Simulation summary

Calculations on LiNbO3-type ZnSnO3 in R3c (+1.5% uniaxial strain along [0001]) with DFT-PBEsol yield a calculated electronic band gap of 1.2 eV. As measured, unstrained ZnSnO3 (R3c) has a band gap of 3.4 eV. Calculations on rhombohedral Al₂Ga₂ScN₅ in R3m, #160 (ε_biax = +1% in the (0001) plane, all other strains zero) with GW (G0W0 from HSE06) yield a calculated electronic band gap of 4.0 eV. With DFT-r2SCAN, we obtain for half-Heusler SnRhTa (ε_biax = +4.5% in the (001) plane, all other strains zero) a calculated electronic band gap of 1.0 eV. With HSE12s, we obtain for tetragonal Au₂RuAg in I4̄m2, #119 a calculated electronic band gap of 0.0 eV. With DFT-HSE06, we obtain for hexagonal Pd₂Si₃ in P6₃/mmc, #194 (uniaxial strain ∥ [0001]: +2.4%) a calculated electronic band gap of 0.0 eV. With DFT-HSE06, we obtain for orthorhombic CrCuO₂ in Cmcm, #63 (uniaxial strain ∥ [100]: -3%) a calculated electronic band gap of 3.2 eV. As measured, unstrained CrCuO2 (R-3m) has a band gap of 3.2 eV. With DFT-PBEsol, we obtain for wurtzite ZnSe in P6₃mc, #186 (+3.6% shear, axes [112̄0] and [11̄00]) a calculated electronic band gap of 1.2 eV. Experiment gives unstrained ZnSe (wurtzite, P63mc) a band gap of 2.83 eV. Calculations on monoclinic Al₄GeO₈ in C2/m, #12 (uniaxial strain ∥ [100]: +1%) with DSH yield a calculated electronic band gap of 8.0 eV. Calculations on orthorhombic GaLaTe₂ in Pmc2₁, #26 with HISS yield a calculated electronic band gap of 1.4 eV. With DFT-HSE06, we obtain for rhombohedral ScRb₃Br₆ in R3̄, #148 a calculated electronic band gap of 4.9 eV. With HSE06+D3, we obtain for triclinic Al₂SeSBr₂ in P1̄, #2 a calculated electronic band gap of 4.3 eV. Calculations on CdBeSSe in Pmn21 (+2.4% biaxial strain in the (001) plane) with DD-r2SCANH yield a calculated electronic band gap of 3.5 eV. With DFT-r2SCAN, we obtain for monoclinic Ag₅CuNi₂ in P2/m, #10 a calculated electronic band gap of 0.0 eV. Calculations on tetragonal Zn₂WTi₃ in P4/mmm, #123 (at the lattice parameters of Ti₃WAl₂) with DFT-HSE06 yield a calculated electronic band gap of 0.0 eV. Calculations on AlSc2Zr in P4/mmm (on the lattice of MgSc2Zr) with DFT-HSE06 yield a calculated electronic band gap of 0.0 eV. With GLLB-SC, we obtain for tetragonal zircon VBiO₄ (uniaxially strained by +1.6% along [100], zero transverse strain) a calculated electronic band gap of 4.1 eV. Calculations on orthorhombic BiGaO₄ in Cmmm, #65 with DFT-HSE06 yield a calculated electronic band gap of 1.1 eV. With DFT-HSE06, we obtain for rhombohedral SnNiF₆ in R3̄, #148 a calculated electronic band gap of 5.4 eV. With DD-r2SCANH, we obtain for hexagonal ordered Si₀.₅Ge₀.₅ in P6̄m2, #187 (+3.6% shear, axes [0001] and [112̄0]) a calculated electronic band gap of 0.8 eV. Experiment gives Si0.5Ge0.5 (alloy, amorphous) an optical gap of 1.43 eV (film, hydrogenated a-Si,Ge:H, about 50 at.% Ge, magnetron sputtered, Tauc plot). Calculations on 1T-HfSe₂ in P3̄m1, #164 (uniaxially strained by +1.6% along [11̄00], zero transverse strain) with DFT (LDA) (remark: doubtful: the gap is so narrow that the bands may be crossed or inverted) yield a calculated electronic band gap of 0.0 eV. When unstrained HfSe2 (P-3m1) is measured, the band gap is 1.1 eV. Calculations on orthorhombic Mg₂CdTe₃ in Imm2, #44 with DFT-PBEsol yield a calculated electronic band gap of 1.7 eV. Calculations on MgSe in R3m with r2SCAN-L yield a calculated electronic band gap of 3.2 eV. Experiment gives MgSe (zinc blende, F-43m) a band gap of 4.05 eV (300 K). With DFT-HSE06, we obtain for monoclinic Y₆C₃Se₂S in C2/m, #12 a calculated electronic band gap of 0.4 eV. Calculations on tetragonal Ir₃VTi₄ in I4/mmm, #139 with DFT-PBEsol yield a calculated electronic band gap of 0.0 eV.